Computed values

## ordered Mg0.5Hg0.5S [P-4m2]
LDA (VWN) results
me*: 0.13 m_e

## BeZnS2 [Pmc21]
GGA-PBEsol results
remark: doubtful
me*: 0.38 m_e

## Bi3Cs3Se5S [Cm]
r²SCAN results
me*: 0.21 m_e

## SnHg2Cd2S5 [Imm2]
GGA-PBEsol results
remark: doubtful: the gap is so narrow that the bands may be inverted
me*: 0.15 m_e